Simulation summary

A Fe dopant on a Si site in alpha-quartz SiO2 (P3221) (in its lowest form at each charge) was studied in HSE06 (remark: the supercell may bias an open shell's anisotropy; not checked against measurements), where its change in formation energy at a hydrostatic volume change of -1.5% (charge 0) equals 20 meV, its change in formation energy at a hydrostatic volume change of +1.5% (charge 0) equals -17 meV, its change in formation energy at -2% biaxial strain in the (001) plane (charge 0) equals 30 meV, its change in formation energy at +2% biaxial strain in the (001) plane (charge 0) equals -17 meV, its change in formation energy at -1% strain under uniaxial stress along [100] in the most favourable orientation (charge 0) equals -8 meV and its change in formation energy at +1% strain under uniaxial stress along [100] in the most favourable orientation (charge 0) equals -15 meV.